crystal	space group	functional	shear modulus [GPa]	Young's modulus [GPa]	Poisson ratio	density [g/cm³]	hydrostatic bulk modulus [GPa]	universal anisotropy index	observed
CoOF₃	C2/m	r2SCAN+U+rVV10	13.9	38.0	0.36	3.75	30.9	19	-
NbCrMnTe₄	Cm	r2SCAN	26.7	66.7	0.25	6.62	44.5	0.42	-
FeB-type thorium monosilicide	-	r2SCAN	36.8	98.2	0.33	8.86	97.5	3.1	density 9.03 g/cm³
Ga₅Pd₂Ba	Immm	r2SCAN	37.2	94.3	0.27	7.34	66.8	0.18	-